{"formula": "thermal ALD of Rh on Rh(100) from [RhCl(CO)2]2, then O3, then H2", "case": "doses: 10 Pa for 2 s then 100 Pa for 10 s then 100 Pa for 10 s, with 5 s purges", "xc": "a mean-field microkinetic model on r2SCAN+rVV10//rev-vdW-DF2 (worse than guessing on published processes)", "remark": "this model missed its lab check; the model has no sink for the precursor's carbon, so any that stays limits growth; saturation is unsure, as dense layers rebuild the surface; self-limited growth", "net per-cycle Rh growth at 100 °C [atoms/nm²]": 6.5, "net per-cycle Rh growth at 200 °C [atoms/nm²]": 10, "net per-cycle Rh growth at 300 °C [atoms/nm²]": 12}